First-principles data

gaseous BF2Br, name: bromodifluoroborane | binary-encounter-Bethe (BEB) theory on Hartree-Fock orbitals with an ωB97M-V threshold (remark: not checked against measurements) | maximum total electron-impact ionization cross section: 6.66 Å² | E(σ_max) for electron-impact ionization: 87 eV
gaseous Rh(O)H2, name: dihydridooxorhodium | binary-encounter-Bethe (BEB) theory on Hartree-Fock orbitals with an ωB97M-V threshold (remark: not checked against measurements; Hartree-Fock's electronic state may differ from DFT's) | maximum total electron-impact ionization cross section: 7.00 Å² | E(σ_max) for electron-impact ionization: 88 eV
gaseous C3F8, name: octafluoropropane | binary-encounter-Bethe (BEB) theory on Hartree-Fock orbitals with an ωB97M-V threshold (remark: its ionization threshold is unsure) | maximum total electron-impact ionization cross section: 11.0 Å²
gaseous Al(hfac), name: (hexafluoroacetylacetonato)aluminium | binary-encounter-Bethe (BEB) theory on Hartree-Fock orbitals with an ωB97M-V threshold (remark: not checked against measurements) | maximum total electron-impact ionization cross section: 17.2 Å² | E(σ_max) for electron-impact ionization: 102 eV
gaseous RhCp(C4H6), name: (butadiene)(cyclopentadienyl)rhodium | binary-encounter-Bethe (BEB) theory on Hartree-Fock orbitals with an ωB97M-V threshold (remark: not checked against measurements; Hartree-Fock's electronic state may differ from DFT's) | maximum total electron-impact ionization cross section: 25.7 Å² | E(σ_max) for electron-impact ionization: 75 eV
gaseous BiPh3, name: triphenylbismuth | binary-encounter-Bethe (BEB) theory on Hartree-Fock orbitals with an ωB97M-V threshold (remark: not checked against measurements) | maximum total electron-impact ionization cross section: 42.4 Å² | E(σ_max) for electron-impact ionization: 70 eV
gaseous WHCl, name: chlorohydridotungsten | binary-encounter-Bethe (BEB) theory on Hartree-Fock orbitals with an ωB97M-V threshold (remark: not checked against measurements; Hartree-Fock's electronic state may differ from DFT's) | maximum total electron-impact ionization cross section: 9.47 Å² | E(σ_max) for electron-impact ionization: 64 eV
gaseous TiOBr, name: bromooxotitanium | binary-encounter-Bethe (BEB) theory on Hartree-Fock orbitals with an ωB97M-V threshold (remark: not checked against measurements; its ionization threshold is unsure; Hartree-Fock's electronic state may differ from DFT's) | maximum total electron-impact ionization cross section: 9.12 Å² | E(σ_max) for electron-impact ionization: 71 eV
gaseous Zr(SiCl3)Cl3, name: trichloro(trichlorosilyl)zirconium | binary-encounter-Bethe (BEB) theory on Hartree-Fock orbitals with an ωB97M-V threshold (remark: not checked against measurements; Hartree-Fock's electronic state may differ from DFT's) | maximum total electron-impact ionization cross section: 23.6 Å² | E(σ_max) for electron-impact ionization: 72 eV
gaseous CoI(CO)2, name: dicarbonyliodocobalt | binary-encounter-Bethe (BEB) theory on Hartree-Fock orbitals with an ωB97M-V threshold (remark: not checked against measurements; its ionization threshold is unsure; Hartree-Fock's electronic state may differ from DFT's) | maximum total electron-impact ionization cross section: 12.7 Å² | E(σ_max) for electron-impact ionization: 76 eV
gaseous MoOF3, name: trifluorooxomolybdenum | binary-encounter-Bethe (BEB) theory on Hartree-Fock orbitals with an ωB97M-V threshold (remark: not checked against measurements; Hartree-Fock's electronic state may differ from DFT's) | maximum total electron-impact ionization cross section: 7.41 Å² | E(σ_max) for electron-impact ionization: 118 eV
gaseous ZrF2(NMe2), name: (dimethylamido)difluorozirconium | binary-encounter-Bethe (BEB) theory on Hartree-Fock orbitals with an ωB97M-V threshold (remark: not checked against measurements; Hartree-Fock's electronic state may differ from DFT's) | maximum total electron-impact ionization cross section: 13.2 Å² | E(σ_max) for electron-impact ionization: 86 eV
gaseous AsEt2, name: diethylarsenic | binary-encounter-Bethe (BEB) theory on Hartree-Fock orbitals with an ωB97M-V threshold (remark: not checked against measurements) | maximum total electron-impact ionization cross section: 15.3 Å² | E(σ_max) for electron-impact ionization: 68 eV
gaseous AsEt3, name: triethylarsine | binary-encounter-Bethe (BEB) theory on Hartree-Fock orbitals with an ωB97M-V threshold (remark: not checked against measurements) | maximum total electron-impact ionization cross section: 20.7 Å² | E(σ_max) for electron-impact ionization: 70 eV
gaseous Zr(O)H2, name: dihydridooxozirconium | binary-encounter-Bethe (BEB) theory on Hartree-Fock orbitals with an ωB97M-V threshold (remark: not checked against measurements; Hartree-Fock's electronic state may differ from DFT's) | maximum total electron-impact ionization cross section: 6.97 Å² | E(σ_max) for electron-impact ionization: 72 eV
gaseous Zn(OH)(Me-amd), name: (N,N'-dimethylacetamidinato)(hydroxo)zinc | binary-encounter-Bethe (BEB) theory on Hartree-Fock orbitals with an ωB97M-V threshold (remark: not checked against measurements) | maximum total electron-impact ionization cross section: 18.0 Å² | E(σ_max) for electron-impact ionization: 84 eV
gaseous Co(C2H4)2, name: bis(ethylene)cobalt | binary-encounter-Bethe (BEB) theory on Hartree-Fock orbitals with an ωB97M-V threshold (remark: not checked against measurements; its ionization threshold is unsure; Hartree-Fock's electronic state may differ from DFT's; spin-contaminated) | maximum total electron-impact ionization cross section: 14.2 Å² | E(σ_max) for electron-impact ionization: 74 eV
gaseous Si(iPr)F2, name: difluoro(isopropyl)silicon | binary-encounter-Bethe (BEB) theory on Hartree-Fock orbitals with an ωB97M-V threshold (remark: not checked against measurements) | maximum total electron-impact ionization cross section: 12.0 Å² | E(σ_max) for electron-impact ionization: 84 eV
gaseous CF3SH, name: trifluoromethanethiol | binary-encounter-Bethe (BEB) theory on Hartree-Fock orbitals with an ωB97M-V threshold | maximum total electron-impact ionization cross section: 7.42 Å²
gaseous WH2F, name: fluorodihydridotungsten | binary-encounter-Bethe (BEB) theory on Hartree-Fock orbitals with an ωB97M-V threshold (remark: not checked against measurements; Hartree-Fock's electronic state may differ from DFT's) | maximum total electron-impact ionization cross section: 6.77 Å² | E(σ_max) for electron-impact ionization: 78 eV
gaseous GaHBr2, name: dibromohydridogallium | binary-encounter-Bethe (BEB) theory on Hartree-Fock orbitals with an ωB97M-V threshold (remark: not checked against measurements) | maximum total electron-impact ionization cross section: 10.9 Å² | E(σ_max) for electron-impact ionization: 64 eV
gaseous InMe(CF3), name: methyl(trifluoromethyl)indium | binary-encounter-Bethe (BEB) theory on Hartree-Fock orbitals with an ωB97M-V threshold (remark: not checked against measurements) | maximum total electron-impact ionization cross section: 10.9 Å² | E(σ_max) for electron-impact ionization: 96 eV
gaseous GeEt2Cl2, name: dichlorodiethylgermane | binary-encounter-Bethe (BEB) theory on Hartree-Fock orbitals with an ωB97M-V threshold (remark: not checked against measurements) | maximum total electron-impact ionization cross section: 19.9 Å² | E(σ_max) for electron-impact ionization: 72 eV
gaseous FeF(CO)4, name: tetracarbonylfluoroiron | binary-encounter-Bethe (BEB) theory on Hartree-Fock orbitals with an ωB97M-V threshold (remark: not checked against measurements; its ionization threshold is unsure; Hartree-Fock's electronic state may differ from DFT's) | maximum total electron-impact ionization cross section: 13.2 Å² | E(σ_max) for electron-impact ionization: 110 eV